Q: What does HSE06 give for Mg at the In position adjacent to P on the In site in cubic InP [F-43m] (charge 0, spin 1/2, about C1 symmetry, nucleus: Mg with 4 P at 2.50 to 2.64 Å, part of the defect, 4.78 Å from the atom with the most spin)?
A: The magnesium-25 quadrupole coupling constant eQV_zz/h is 5.00 MHz, the EFG asymmetry parameter η is 0.50 and the ∫(ρ↑ − ρ↓) dV over the atom's Voronoi cell is 0.001 electrons.